DFT results

ordered GaSe0.5S0.5 (P2/m) / DFT (PBEsol) (remark: doubtful: it relaxed to a cell whose proportions differ from the given one's by over 8%) / energy of formation: -0.52 eV per atom
Ca4LaYN4 (P2/m) / r2SCAN+SOC (remark: doubtful: it includes the strain energy of another functional's geometry) / energy of formation: -1.21 eV per atom
ZnAlAsSe (R3m) / PET-OMat-S (machine-learned potential) / energy of formation: -0.60 eV per atom
KCaClBr2 (Cmcm) / DFT (PBEsol) / energy of formation: -2.16 eV per atom
In4B2As3Sb3 (P3m1) / PET-MAD-S 1.6 (machine-learned potential) / energy of formation: 0.22 eV per atom
Ta3NbNi2 (Fmm2) / OFR2 / energy of formation: -0.23 eV per atom
CsAuMnTe2 (Cmme) / MACE-MPA-0 (machine-learned potential) (remark: not the ground state) / energy of formation: -0.52 eV per atom
Sn2C3Si3 (R3m) / DFT (PBEsol) / energy of formation: 1.13 eV per atom
VGeAs (I4mm) / DFT (r2SCAN) / energy of formation: -0.15 eV per atom
Ba3CaN2O (P4/mmm) / OFR2 (remark: doubtful: it includes the strain energy of another functional's geometry) / energy of formation: -1.05 eV per atom
Pd2Cd5Cu (Cmmm) / r2SCAN+SOC / energy of formation: -0.20 eV per atom
CdBi2Te2Se2 (C2) / r2SCAN-L (remark: doubtful: it includes the strain energy of another functional's geometry) / energy of formation: -0.28 eV per atom
niobium(IV) telluride (P6_3/mmc) / r2SCAN+rVV10 (remark: doubtful: it includes the strain energy of another functional's geometry) / energy of formation: -0.52 eV per atom
Sn4AsIBr4 (Cm) / DFT (PBEsol) / energy of formation: -0.64 eV per atom
BaSnO3 (Pnma) / r2SCAN+D3(BJ)-ATM (remark: doubtful: it includes the strain energy of another functional's geometry) / energy of formation: -2.33 eV per atom
NaZr2SbTe2 (R-3m) / BEEF-vdW / energy of formation: -0.80 eV per atom